Calculated properties

Si(100)-(2×1):Cl with one Cl per dimer atom, SiH4 adsorbed, 1.18 nm² cell
functional: transition-state theory on rev-vdW-DF2//r²SCAN+rVV10
remark: not checked against measurements
Arrhenius activation energy of molecular desorption (250 °C): 0.02 eV
log10 of the rate constant of molecular desorption in s⁻¹ (150 °C): 12.8
log10 of the rate constant of molecular desorption in s⁻¹ (250 °C): 12.8
log10 of the rate constant of molecular desorption in s⁻¹ (350 °C): 12.8
log10 of the rate constant of molecular desorption in s⁻¹ (450 °C): 12.8